Computed values

A neutral N vacancy (next to 3 Ge and 1 Si) in ZrGe4SiN8 (space group R3m) (28-atom cell, from the pure elements) was studied in DFT (r2SCAN), where its formation energy equals 3.45 eV. Within MACE-MPA-0 (machine-learned potential), Ni replacing Pd in Pd2Cu3 (space group C2/m, #12) (site fraction 1/12) is found to have a substitution energy of 0.42 eV. Within DFT (PBEsol), the UPtSn (10-10) surface (space group P-62m, #189) (thickness t = 6.3 Å) (remark: doubtful: the result may have an error that comes from the set-up or the analysis) is found to have a largest spin moment on one atom of 2.360 μB. NbAu2 (space group P6/mmm, #191) was studied in hybrid DFT (HSE06), where its density of states within about 0.4 eV of the Fermi level equals 0.253 states/eV per atom. Within DFT (LDA), TiMoSe3Te (space group P3m1) is found to have a density of states within about 0.4 eV of the Fermi level of 0.392 states/eV per atom. Cl replacing Te (site 3 of 3) in Ag2AlTe3 (space group Cc, #9) (site fraction 1/18) was studied in WC, where its density of states within about 0.4 eV of the Fermi level equals 0.450 states/eV per atom. As replacing S in Hg3SSeTe (space group Imm2, #44) (site fraction 1/5) was studied in DFT (PBEsol) (remark: doubtful), where its net spin moment of the cell equals 0.468 μB and its largest spin moment on one atom equals 0.077 μB. Within DFT (r2SCAN), BaZrO3 (BZO) (space group R-3c, #167) is found to have a lattice constant a of 5.947 Å and a lattice constant c of 14.56 Å.